Simulation summary

rubidium potassium lead arsenide (RbKPb2As2) in P3m1, no. 156; MGGAC; electron band mass: 0.17 m0
gamma-TeO2 in P212121, +2.25% shear strain between [010] and [100]; GLLB-SC; electron band mass: 0.79 m0
CsRbNa2Cd2O4 in C2, -2.4% biaxial strain in the (001) plane; r2SCAN; electron band mass: 0.34 m0
NaSnF2I in P21/m, no. 11; r2SCAN; electron band mass: 0.71 m0
Ba3Ti2O7 in Imm2; PBEsol (remark: doubtful: two programs disagree under PBEsol); electron band mass: 0.78 m0
α-SnS in Pnma, no. 62, +0.8% biaxial strain in the (001) plane; r2SCAN; electron band mass: 0.27 m0 [expt.: unstrained SnS (orthorhombic, Pnma): electron mass = 0.45 m_e (density-of-states)]
Mg5HgS4Se2 in P3m1, no. 156, -1.5% biaxial strain in the (11-20) plane; LDA; electron band mass: 0.20 m0
Zn3Pb5S8 in Pm; r2SCAN; electron band mass: 0.41 m0
tin zirconium oxide (SnZrO3) in Amm2, no. 38, +1% biaxial strain in the (010) plane, other dimensions held; PBEsol; electron band mass: 0.37 m0
Cu4Al2InBS8 in C2, no. 5, +1% biaxial strain in the (001) plane; PBEsol; electron band mass: 0.20 m0
ordered ZnS0.5Se0.5 in Cm, no. 8; MS2; electron band mass: 0.16 m0
Sr2AgO2I in R-3m, no. 166; HSE06; electron band mass: 0.54 m0
C8H16N2O8S2 in P-1, no. 2, at 4.5 GPa; r2SCAN+D3(BJ); electron band mass: 3.75 m0
cesium thallium gallium oxide (Cs3Tl2GaO6) in C2/m, no. 12, -0.75% biaxial strain in the (010) plane; HSE06; electron band mass: 0.30 m0
zinc tin oxide (ZnSnO3) in R-3c, no. 167; PBEsol; electron band mass: 0.17 m0
CdI2-type SiS2 in P-3m1, at 4 GPa; rev-vdW-DF2; electron band mass: 0.33 m0
ZnGeS3 in R-3, no. 148; MS-B86bl; electron band mass: 0.19 m0
alpha-AgGaO2 in R-3m, no. 166, +2.25% biaxial strain in the (0001) plane; GLLB-SC; electron band mass: 0.34 m0
rubidium niobium oxide (Rb3NbO4) in I-42m, no. 121, +1.5% biaxial strain in the (100) plane; SCAN; electron band mass: 0.59 m0
Sr2Ca2Sb2Se in I4/mmm, no. 139; HSE06; electron band mass: 0.29 m0
barium strontium titanium oxide (Ba5SrTi4O14) in Amm2, no. 38, at 1.5 GPa; LAK; electron band mass: 0.71 m0
C10H22MnN4O16P4 in P-1, no. 2, at 5 GPa; r2SCAN+rVV10 (remark: doubtful); electron band mass: 6.66 m0
calcium gallium niobium oxide (Ca2GaNbO6) in I4/m, no. 87; WC (remark: doubtful); electron band mass: 2.06 m0
Al4CO4 in Cmc21, no. 36, +1% uniaxial strain along [001]; PBEsol; electron band mass: 0.38 m0
potassium silver bromide (K2Ag3Br5) in C2/m, no. 12; r2SCAN; electron band mass: 0.32 m0
Sb4TeSe3I4 in P3m1; LDA; electron band mass: 0.53 m0
Mg2ZnBN3 in P63/mmc, no. 194, -2.25% biaxial strain in the (0001) plane; PBEsol; electron band mass: 0.23 m0
Cs5AuO2Te in P4/mmm, no. 123, -0.75% uniaxial strain along [001]; r2SCAN (remark: doubtful); electron band mass: 1.02 m0
C4H8N2O2Se in P-1, no. 2; rVV10 (remark: doubtful); electron band mass: 3.47 m0
4H-GeC, -1.5% uniaxial strain along [0001]; LDA (remark: doubtful: the result may have an error that comes from the set-up or the analysis); electron band mass: 0.38 m0
cubic Hf3N4, -2.4% uniaxial strain along [111]; GLLB-SC; electron band mass: 0.46 m0
SnAsS3 in C2/m, no. 12; rev-vdW-DF2; electron band mass: 0.23 m0